{"formula": "SnO", "case": "atomically thin sheet, +4.8% uniaxial strain along a shortest lattice vector, other dimensions held", "xc": "PBE", "strain-induced change in total energy [meV per atom]": 8.421, "uniaxial membrane stress (negative in compression) [N/m]": 1.542}
{"formula": "NiSi3P4", "sg": "I-42m", "case": "-0.75% biaxial strain in the (110) plane", "xc": "SevenNet-l3i5+D3(BJ) (machine-learned potential)", "strain-induced change in total energy [meV per atom]": 0.692, "mean biaxial stress (tension positive) [GPa]": -0.870}